Calculated properties

crystal & case & theory & remark & Br 3d5/2 core ionization energy (relative to the vacuum level of the surface with no adsorbate, calibrated using one experimental peak) [eV] \\
\hline
(0001)-oriented wurtzite-phase ZnO, surface-hydroxylated to 5.6 bridging OH groups/nm² & Br atom (in Br3Sn; bonded to Sn, and to Zn of the surface; one of 2 alike) of the adsorbed product of the step O-H* + SnBr4 → O-SnBr3* + HBr, coverage 0.92 per nm² & r²SCAN ΔSCF on r²SCAN+rVV10 geometries & its lab check passed, but had no case like this; the slab has an unscreened polarization field; the slab's own field lowers the top's lines by roughly 0.2 eV against the substrate's; the product may have lower forms & 72.16 \\
hydroxylated monoclinic ZrO2(-111), with 4.5 bridging OH per nm² & Br atom (bonded to H, and to Zr of the surface) of intact adsorbed HBr, coverage 0.75 per nm² & HSE06 ΔSCF on r²SCAN+rVV10 geometries & its lab check passed, but had no case like this; at best metastable, as a reacted form is lower & 76.42 \\
monoclinic HfO$_{2}$(001) hydroxylated to 7.6 bridged OH groups/nm² & Br atom (bonded to Hf of the surface; accepting 3 H bonds from O) of reacted HBr (split into Br (on Hf) and H (on O)), coverage 0.95 per nm² & HSE06 ΔSCF on r²SCAN+rVV10 geometries & its lab check passed, but had no case like this; other products may be lower & 73.52 \\
TiO$_{2}$(001) (anatase, hydroxylated, terminal OH at 4.7 nm⁻²) & Br atom (bonded to Hf, and to Ti of the surface; one of 4 alike) of intact adsorbed HfBr4, coverage 0.78 per nm² & r²SCAN ΔSCF on r²SCAN+rVV10 geometries & its lab check passed, but had no case like this; the real surface's full reconstruction is left out & 74.11 \\
AlN(0001) surface with three F atoms per four surface Al atoms & Br atom (bonded to Al of the surface; accepting an H bond from F) of reacted HBr (split into Br (on Al) and H (on F)), coverage 1.00 per nm² & r²SCAN ΔSCF on r²SCAN+rVV10 geometries & its lab check passed, but had no case like this; the slab has an unscreened polarization field; the slab's own field lowers the top's lines by roughly 0.55 eV against the substrate's; other products may be lower & 75.86 \\